Calculated properties

Calculations on ScCu8 intermetallic (I4/mmm) with DFT (r2SCAN) yield an imaginary part of the interband dielectric function at 3 eV of 14 and an imaginary part of the interband dielectric function at 5 eV of 5.3.
Calculations on the magnesium ruthenium antimonide MgRu2Sb2 (I4/mmm) with DFT (r2SCAN) yield an imaginary part of the interband dielectric function at 3 eV of 9.7 and an imaginary part of the interband dielectric function at 5 eV of 9.7.
Calculations on CuPd4Se8 (R-3m) with DFT (r2SCAN) yield an imaginary part of the interband dielectric function at 3 eV of 8.5 and an imaginary part of the interband dielectric function at 5 eV of 4.8.
Calculations on Sc3CBi (Pm-3m) with DFT (r2SCAN) yield an imaginary part of the interband dielectric function at 0.5 eV of 3.8, an imaginary part of the interband dielectric function at 0.75 eV of 16, an imaginary part of the interband dielectric function at 1 eV of 27, an imaginary part of the interband dielectric function at 1.25 eV of 22, an imaginary part of the interband dielectric function at 1.5 eV of 14 and an imaginary part of the interband dielectric function at 2 eV of 9.3.